Formula  Symmetry  Case  Functional  Remark  Result
indium gallium oxide (amorphous, 2 In per 1 Ga)  -  Ga atom (bonded to 4 O at 1.83 to 1.90 Å), defect-free, melt-quenched sample 3  r2SCAN with semicore states  such values missed their lab check; a learned potential made the glass  C_Q(⁷¹Ga) -19.0 MHz
Al on In's site with added H near the interface of amorphous HfO2 on amorphous In2O3  -  3.0 Å into the amorphous In2O3 from interface 1  HSE06 hybrid DFT  one site in one model; its depth differs with its charge; not checked against measurements  energy gain on capture of a free H atom (positive if bound), Fermi level at the a-In2O3 valence band maximum 5.66 eV; energy released on binding a free H atom, with the Fermi level at mid-gap of amorphous In2O3 4.64 eV
Si (elemental silicon)  -  bismuth-vacancy complex (Va(Si)–Bi(Si)), charge -1, spin 1, about C3v symmetry, nucleus: Si with 3 Si at 2.34 to 2.36 Å, with the most spin, mean of 3 alike  HSE06 hybrid DFT  -  spin density integrated over the atom's Voronoi cell 0.355 electrons; net s-electron spin within the atom's projector augmented-wave sphere 0.038 electrons; p-projected spin magnetization within the atom's PAW sphere 0.116 electrons
amorphous Ga-Zn oxide (Ga:Zn = 2:1)  -  O atom (of a hydroxyl; neighbours Ga at 1.93 Å (which has 5 O), Zn at 2.08 Å (5 O), Zn at 2.16 Å (5 O); H at 0.973 Å; 0.97 Å from the defect) at interstitial H (charge +1; as a hydroxyl; nearest metals Zn at 2.4 Å, Ga at 2.4 Å, Ga at 2.5 Å, Zn at 2.6 Å and Ga at 2.7 Å)  r2SCAN meta-GGA  such values missed their lab check; a learned potential made the glass  C_Q(¹⁷O) -5.17 MHz; electric-field-gradient (EFG) asymmetry η 0.85
H elimination from cyclo[CH2CH2CH2CHCH2CH2CHCH]* on Pt(111) to give cod* + H*  -  cod: 1,5-cyclooctadiene  RPBE//rev-vdW-DF2  -  E_TS − E_IS, with the adsorbed reactant as initial state 0.93 eV
monoclinic hafnium(IV) oxide  -  copper–strontium defect pair (Cu(i)–Sr(Hf)), charge 0, spin 1/2, about C1 symmetry, nucleus: Sr with 7 O at 2.27 to 2.48 Å, part of the defect, 3.04 Å from the atom with the most spin  HSE06 hybrid DFT  the isotropic part lacks core polarization  principal HFCC A(⁸⁷Sr), smallest in magnitude 0.64 MHz; intermediate-magnitude principal value of the ⁸⁷Sr hyperfine tensor 0.66 MHz; strontium-87 hyperfine tensor eigenvalue with the largest absolute value 0.73 MHz
monolayer TaOClBr of NbOI2 type, Cl-top and Br-bottom  -  optimized from a polar starting geometry  DFT-LDA  the same calculation in r2SCAN+rVV10 missed its lab check; it has no polar well  metal off-center displacement along the metal–oxygen chain axis 0.000 angstrom
alpha-quartz germanium(IV) oxide  P3121  nitrogen incorporated on the oxygen sublattice, total spin moment of 1 μB in the +2 charge state and 2 μB in the +1 charge state, with a metastable structure in the +1 charge state  HSE06 hybrid DFT  it has rearranged away from the named sites; the same atoms are lower as another defect; a lower electronic state was found; such values missed their lab check  energy released on relaxing charge state +2 from the equilibrium geometry of charge state +1 to its own 1.82 eV; Huang-Rhys parameter for charge state +2, from the relaxed geometry of charge state +1 79; effective phonon frequency ħΩ for charge state +2 in the +2/+1 configuration coordinate diagram 20 meV; energy released on relaxing charge state +1 from the equilibrium geometry of charge state +2 to its own 1.94 eV; Huang-Rhys parameter for charge state +1, from the relaxed geometry of charge state +2 110; effective phonon frequency ħΩ for charge state +1 in the +2/+1 configuration coordinate diagram 16 meV